1. reaction tmm* → CH2C(CH)CH2* + H* on Ru(10-15), tmm: trimethylenemethane: r2SCAN+rVV10//rev-vdW-DF2 (remark: not checked against measurements) reaction energy with each species adsorbed separately -0.43 eV
2. reaction cyclo[CH2CH2CH2CH2CH2CH]* → cyclo[CH2CH2CH2CH2CHCH]* + H* on Si-terminated hexagonal MoSi2(10-11): RPBE//rev-vdW-DF2 (remark: not checked against measurements) reaction energy with each species adsorbed separately -0.16 eV
3. otherwise adsorbate-free GaN(10-10) surface, reaction CH3* + H* → CH4(g) (recombinative desorption) at two bonded surface atoms (Al-CH3 and N-H), 1.32 nm² simulation cell: r2SCAN+rVV10 (remark: not checked against measurements) reaction energy to the separated products 1.57 eV
4. otherwise clean Si(001)-2×1, reaction SiHCl* → SiCl* + H* (decomposition of an adsorbed fragment; the group's H moves to a surface Si atom that is bonded to its site) bridging neighbouring atoms of two dimers in one row (Si and Si), 2.36 nm² cell: RPBE//r2SCAN+rVV10 (remark: not checked against measurements) ΔE to the best-site product found -0.49 eV
5. NH2/NH-terminated amorphous Si3N4 (4.3 NH2/nm², 4.3 NH/nm²), reaction [C4H10N]H* + RuO4 → [C4H10N]ORuO2(OH)* at a full inhibitor layer of butylamine (bound by BuNH2 → C4H11N*; 1.7 per nm²), 1.16 nm² periodic slab model: optB88-vdW//r2SCAN+rVV10 (remark: not checked against measurements; its edge-sharing tetrahedra may be unusually reactive; one patch of a glass that a learned potential made; the slab has a lower form) adsorbed-product state energy with respect to the isolated reactants -1.98 eV
6. amorphous SiO2 film surface with an areal OH density of 4.1/nm², reaction O-[C3H9Si]* + Ru(EtCp)2 → O-Ru(EtCp)* + [C3H9Si]EtCp (Ru(EtCp)2 = bis(ethylcyclopentadienyl)ruthenium) at a full inhibitor layer of hexamethyldisilazane (bound by SiMe3(NHSiMe3) + H* → SiC3H9* + SiC3H11N; 2.8 per nm²), less one molecule per cell,, 1.45 nm² periodic slab model: optB88-vdW//r2SCAN+rVV10 (remark: not checked against measurements; one patch of a glass that a learned potential made; the slab has a lower form) adsorbed-product state energy with respect to the isolated reactants 2.35 eV
7. bare C54-phase TiSi2(001), reaction [C2H6N]* + Ru(tmm)(CO)3 → [C2H6N]Ru(tmm)(CO)2* + CO (Ru(tmm)(CO)3 = tricarbonyl(trimethylenemethane)ruthenium) at a full inhibitor layer of bis(dimethylamino)dimethylsilane (bound by SiMe2(NMe2)2 → SiC4H12N* + C2H6N*; 1.3 per nm²), 1.57 nm² periodic slab model: rev-vdW-DF2//r2SCAN+rVV10 (remark: not checked against measurements; the slab has a lower form) net reaction energy with reactants and products at infinite separation 2.15 eV
8. Mo(110) (clean surface), reaction MoCl5 → MoCl4* + Cl* at a full inhibitor layer of hexanethiol (bound by HexSH → C6H13* + S* + ½ H2; 2.6 per nm²), 1.54 nm² periodic slab model: rev-vdW-DF2//r2SCAN+rVV10 (remark: not checked against measurements; its electronic state is in doubt; other bonds change too; the inhibitors move aside, over an unknown barrier) adsorbed-product state energy with respect to the isolated reactants -2.79 eV
9. the reaction Ir(cod)(Cp)* + O* → Ir(Cp)* + cyclo[CH(O)CH2CH2CHCHCH2CH2CH]* on Ir(211), cod: 1,5-cyclooctadiene: rev-vdW-DF2 (remark: this method puts whole depositions too far uphill) reaction energy with each species adsorbed separately -2.62 eV
10. W(110) (clean surface), reaction [C5H13O2Si]* + Ru(tmm)(CO)3 → [C5H13O2Si]Ru(tmm)(CO)2* + CO (Ru(tmm)(CO)3 = tricarbonyl(trimethylenemethane)ruthenium) at a full inhibitor layer of trimethoxy(propyl)silane (bound by Si(nPr)(OMe)3 → SiC5H13O2* + CH2O* + ½ H2; 2.0 per nm²), 1.48 nm² periodic slab model: r2SCAN+rVV10 (remark: not checked against measurements) adsorbed-product state energy with respect to the isolated reactants 1.13 eV
11. the reaction Rh(Me-amd)(CO)* → Rh(Me-amd)* + CO* on Al/Rh-terminated RhAl(110), Me-amd: N,N'-dimethylacetamidinate: optB88-vdW//rev-vdW-DF2 (remark: this method puts whole depositions too far uphill) reaction energy with each species adsorbed separately 0.57 eV
12. bond scission in Mo(HF)(NH)F3* to give Mo(NH)F3* and HF* on a β-Mo2N(001) slab terminated by Mo and N atoms: optB88-vdW//rev-vdW-DF2 (remark: this method puts whole depositions too far uphill) reaction energy with each species adsorbed separately -0.09 eV
13. amorphous HfO2 film surface with an areal OH density of 6.7/nm², reaction Hf(NEtMe)4 → HfC12H32N4(H)* (in which the surface's O-H bond parts, with what it took from the surface in brackets; Hf(NEtMe)4 = tetrakis(ethylmethylamido)hafnium) at a full inhibitor layer of butylphosphonic acid (bound by BuPO3H2 + OH* → PC4H10O3* + H2O; 3.3 per nm²), 1.19 nm² periodic slab model: r2SCAN+rVV10 (remark: not checked against measurements; one patch of a glass that a learned potential made) adsorbed-product state energy with respect to the isolated reactants -0.06 eV
14. reaction Al(acac)(CH3)2* → Al(CH3)2* + acac* on Rh(211), acac: acetylacetonate: RPBE//rev-vdW-DF2 (remark: this method puts whole depositions too far uphill) reaction energy with each species adsorbed separately -0.33 eV
15. fluorinated α-Al2O3(1-102), with 8.2 terminal F and 8.2 bridging F per nm², etch step *AlF3 + HF(g) → *AlF3-F + H (on 1 O) (HF splitting its H-F bond), lateral cell size: 1.22 nm²: RPBE//r2SCAN+rVV10 (remark: not checked against measurements; a surface atom is also pulled from its site; other bonds change too; the product isn't quite the equation's; the surface is metastable, as it has a lower form) E_rxn (product minus isolated reactants) -1.13 eV
16. reaction Al(CH3CH(CH2)CH3)I* → Al(CH3CH(CH2)CH3)* + I* on Al-terminated θ-CuAl2(001): r2SCAN+rVV10//rev-vdW-DF2 (remark: this method puts whole depositions too far uphill) reaction energy with each species adsorbed separately 0.02 eV
17. conversion of cyclo[CH(SiH)CHCHCHCH]* to cyclo[CH(Si)CHCHCHCH]* + H* over IrSi(011) (Si-terminated, axes chosen so that b < a < c): optB88-vdW//rev-vdW-DF2 (remark: not checked against measurements) reaction energy with each species adsorbed separately 0.16 eV
18. CHCHCCHO* + O* → CHCHCCO* + OH* step on the (111) surface of Cu: r2SCAN+rVV10//rev-vdW-DF2 (remark: not checked against measurements) reaction energy with each species adsorbed separately -0.14 eV
19. *CH2CH → *CH2C + *H on TaSi2(10-12) (Si-terminated): RPBE//rev-vdW-DF2 (remark: not checked against measurements) reaction energy with each species adsorbed separately 0.11 eV
20. hydrogenated a-SiCN containing 39 atom % H (Si36N22C28H54 supercell), reaction Si-CH3 + CH3OH → Si-OCH3 + CH4 of one molecule with one Si-CH3 bond, 3 typical bonds, averaged: r2SCAN on r2SCAN+rVV10 geometries (remark: the same calculation in r2SCAN+rVV10 missed its lab check on reaction energies; the glass is a bond-switching model) overall reaction energy from the separated molecule and glass to the reacted glass and gaseous by-product (negative if exothermic) -1.28 eV
21. the reaction RuO(OH)* → RuO2* + H* on Ru/Si-terminated CsCl-type RuSi(110): RPBE//rev-vdW-DF2 (remark: this method puts whole depositions too far uphill; the surface itself rearranges) reaction energy with each species adsorbed separately -0.13 eV
22. Si3H8* + Br* → SiH3SiH2SiH2* + HBr* on Si-terminated Mo3Si(110): RPBE//rev-vdW-DF2 (remark: not checked against measurements; an adsorbate has partly split) reaction energy with each species adsorbed separately 0.82 eV
23. the reaction TaN* → Ta* + N* on N-terminated ε-TaN(10-11): optB88-vdW//rev-vdW-DF2 (remark: this method puts whole depositions too far uphill) reaction energy with each species adsorbed separately 1.31 eV
24. NiAl(110) with a terrace F coverage of 9.7 nm⁻², etch step *NiF + *F → NiF2(g) (the Ni is an adatom, and takes F from the terrace), in-plane supercell area: 0.92 nm2: RPBE//r2SCAN+rVV10 (remark: not checked against measurements; its electronic state is in doubt; other bonds change too) energy change of the surface reaction up to the adsorbed products, without desorption -0.78 eV